| Compound | Space group | System | observed | Method | Remark | Result |
|---|---|---|---|---|---|---|
| HfSnO₄ | Cmmm | ε_biax = +1.6% in the (010) plane | - | PET-OMat-S (machine-learned potential) | - | strain energy 10.01 meV/atom; average of the two in-plane principal stresses (tension taken as positive) 7.613 GPa |
| Mn₃GeO₄ | Cm | under uniaxial strain of +2% in the [010] direction, other dimensions fixed | - | rev-vdW-DF2 | - | DOS within ~0.2 eV of E_F 0.437 states/eV per atom; spin polarization ratio near the Fermi energy 3.32 %; highest spin moment of any atom 4.236 μB; strain energy 2.303 meV/atom; uniaxial stress (+ tensile, − compressive) 3.624 GPa |
| matlockite-type BaFI | P4/nmm | +1.6% uniaxial strain along [100] | - | PBE+D3 | - | electron band mass 0.46 mₑ |
| AlB2 | P6/mmm | -3% biaxial strain in the (0001) plane | - | MACE-MPA-0 (machine-learned potential) | - | strain energy 27.14 meV/atom; average of the two in-plane principal stresses (tension taken as positive) -18.57 GPa |
| hawleyite (CdS) | - | - | band gap = 2.42 eV (sphalerite, 298 K) | PBE0 | - | calculated band gap 2.49 eV |
| BaSrMo₂O₆ | P4/mmm | ε_biax = -3.6% in the (001) plane | - | PBEsol | - | DOS within ~0.2 eV of E_F 0.337 states/eV per atom; average of the two in-plane principal stresses (tension taken as positive) -19.74 GPa |
| AlCu₂InO₄ | P3̄m1 | - | - | MACE-MPA-0 (machine-learned potential) | - | bulk modulus K 130 GPa |
| InMnO₃ | P6₃/mmc | antiferromagnetic order between adjacent (0001) planes | - | PBEsol | - | magnetic moment 0.00 μB per atom |
| ordered Sc₀.₅Al₀.₅N | R3̄m | ε_biax = +1% in the (101̄0) plane | - | PBEsol | - | mean atomic volume 9.9 Å³ per atom |
| MgCdZnO₃ | Imm2 | - | - | PBE | doubtful | mean clamped-ion dielectric constant 5.054; direction-averaged n(0) 2.248 |
| rock-salt GeSe | Fm3̄m | - | a = 5.73 Å (high-temperature cubic B1); GeSe (orthorhombic, Pnma): density = 5.529 g/cm³ | PBE | - | calculated density 5.568 g/cc; average nearest-neighbour interatomic distance 2.827 Å; cell parameter a 5.655 Å; average nearest-neighbor distance at the 6-coordinate Ge site 2.827 Å |
| PdNi₇Ge₄Si₄ | Pm | [001] axis strained uniaxially by -0.8% | - | r2SCAN | - | DOS within ~0.4 eV of E_F 0.281 states/eV per atom; strain energy 0.315 meV/atom; uniaxial stress (+ tensile, − compressive) -1.014 GPa |
| 4H-SiC | - | initial space group P63mc | SiC (3C, F-43m): smallest direct gap = 6.0 eV (298 K) | r2SCAN | - | calculated E_g (direct) 3.790 eV |
| WO3 | Cmcm | -3% uniaxial strain along [100], other dimensions held | - | PBE | doubtful | lowest zone-center optical phonon frequency (negative if imaginary) -64.49 cm-1 |
| ZrTi₂N₃ | P3̄m1 | P3m1 configuration, 17% heteroatomic pairs | - | vdW-DF-cx | - | mean atomic volume 10.3 Å³ per atom |
| spinel ZnCr₂S₄ | - | - | - | PBE | - | highest spin moment of any atom 2.724 μB |
| WMo₂NbTe₈ | Pm | - | - | rev-vdW-DF2 | - | calculated band gap 0.00 eV |
| CsRbSn₂Cl₆ | P4/mmm | pressurized to 2 GPa | - | SevenNet-0+D3(BJ) (machine-learned potential) | - | mean atomic volume 31.6 Å³ per atom |
| ordered Sn₀.₇₅Ge₀.₂₅O₂ | C2/m | - | - | LDA (VWN) | - | directional harmonic mean hole mass ⟨1/m_h*⟩⁻¹ 1.443 mₑ |
| ZrWGe₄ | P2 | ε_biax = +1.5% in the (001) plane | - | PET-MAD-S 1.6 (machine-learned potential) | - | strain energy 6.948 meV/atom; average of the two in-plane principal stresses (tension taken as positive) 4.375 GPa |
| WCo₂Cu | P3m1 | - | - | MACE-MPA-0 (machine-learned potential) | - | G_VRH 62.34 GPa; Hill Young's modulus E_H 167.9 GPa; C11 310.4 GPa; C12 208.6 GPa; C13 93.51 GPa; C33 270.0 GPa |
| Cu3Fe | Fm-3m | on the lattice of Ni3Fe | - | PBE | - | DOS within ~0.2 eV of E_F 0.532 states/eV per atom; Fermi-surface average of v_F 4.509 10⁵ m/s; spin polarization ratio near the Fermi energy -43.38 %; highest spin moment of any atom 2.653 μB |
| GeSi₃C₃Sn | P3m1 | - | - | GFN1-xTB (tight binding) | without LO-TO splitting | top zone-centre optical mode 792 cm-1 |
| ScTi3C4 | Cmmm | -1.5% biaxial strain in the (010) plane | - | PBEsol | - | mean atomic volume 10.2 Å³ per atom |
| K₂SnCl₆ | Fm3̄m | [110] axis strained uniaxially by +2.4% | - | LDA | doubtful | directional harmonic mean hole mass ⟨1/m_h*⟩⁻¹ 1.116 mₑ |
| Ruddlesden–Popper Li₂SrNb₂O₇ | I4/mmm | - | - | PBE | - | heat of formation -2.72 eV atom⁻¹ |
| WMo₅N₆ | P3̄m1 | - | - | PET-OMAD-S (machine-learned potential) | - | lowest zone-center optical phonon frequency (negative if imaginary) 86.79 cm-1 |
| fluorite-type PtIn₂ | - | - | a = 6.366 Å (cubic), density = 10.94 g/cm³ (damiaoite, given as specific gravity) | PBEsol | - | cell parameter a 6.360 Å; calculated density 10.97 g/cc; average nearest-neighbour interatomic distance 2.754 Å |
| CaLaC₁₂ | P4/mmm | - | - | LDA | doubtful: it includes the strain energy of another functional's geometry | heat of formation 1.63 eV atom⁻¹ |
| KScAg₄O₄ | I4̄m2 | pressurized to 20 GPa | - | PBEsol | - | electron band mass 0.23 mₑ |
| Hg₂Zn₂S₃Se | P3m1 | - | - | Stillinger-Weber (force field) | - | bulk modulus K 77 GPa |
| Ti₂Pb₃C₃Sn₂ | P3m1 | - | - | PBEsol | - | heat of formation 1.03 eV atom⁻¹ |